First-principles data

compound & symmetry & observed & functional & result \\
\hline
Y2Fe3Si5 & P4/mnc, no. 128 & - & r²SCAN & volume dependence of the magnetic moment, ∂ln m/∂ln V 6.11; K 138 GPa \\
silver(II) fluoride & Pbcn, no. 60 & AgF2 (orthorhombic, Pbca): ordered moment = 0.66 μB (for Ag, 4.2 K) & r2SCAN+rVV10 & maximum local spin magnetic moment μ_spin within a sphere 0.47 μB; average spin splitting in the highest 1 eV of occupied states 0.009 eV; mean spin splitting ⟨ΔEs⟩ of the empty bands (lowest 1 eV) 0.010 eV; energy of the most stable non-altermagnetic spin configuration with respect to the most stable altermagnetic one 0.1 meV per magnetic atom \\